Calculated properties

## B1 HfC, +1.5% shear strain between [001] and [110]
PBE results
mean density of states in a window of roughly ±0.2 eV centred on E_F: 0.138 states/eV per atom
E(ε) − E(0): 1.567 meV per atom
shear stress τ: 2.662 GPa

## AuLi3 (space group Fm-3m), -1.5% uniaxial strain along [001]
PBE results
mean density of states in a window of roughly ±0.2 eV centred on E_F: 0.329 states/eV per atom
average Fermi velocity: 7.379 10⁵ m/s
E(ε) − E(0): 0.090 meV per atom
axial stress under uniaxial loading (tensile positive): -0.195 GPa

## D022 Al3Ti, +1.6% uniaxial strain along [001], other dimensions held
LDA results
mean density of states in a window of roughly ±0.2 eV centred on E_F: 0.398 states/eV per atom
average Fermi velocity: 4.941 10⁵ m/s
E(ε) − E(0): 2.769 meV per atom
axial stress under uniaxial loading (tensile positive): 3.789 GPa

## Ge2SiC (space group P-4m2)
LDA results
mean density of states in a window of roughly ±0.2 eV centred on E_F: 0.061 states/eV per atom

## hcp Ag, +3% uniaxial strain along [1-100]
PBEsol results
mean density of states in a window of roughly ±0.2 eV centred on E_F: 0.287 states/eV per atom
average Fermi velocity: 12.92 10⁵ m/s
direction-averaged Drude plasma frequency: 8.986 eV
directionally averaged resistivity–mean free path product: 8.376 10⁻¹⁶ Ω m²
axial stress under uniaxial loading (tensile positive): 2.729 GPa
experimental value: unstrained Ag (Fm-3m): plasma energy 9.2 eV (optical constants)

## GaLiGe (space group P63mc)
PBE results
remark: doubtful
mean density of states in a window of roughly ±0.2 eV centred on E_F: 0.063 states/eV per atom

## SnAg2Au (space group P3m1)
SCAN results
mean density of states in a window of roughly ±0.2 eV centred on E_F: 0.274 states/eV per atom

## AlRu (space group P3m1)
PBE results
mean density of states in a window of roughly ±0.2 eV centred on E_F: 0.615 states/eV per atom
average Fermi velocity: 3.548 10⁵ m/s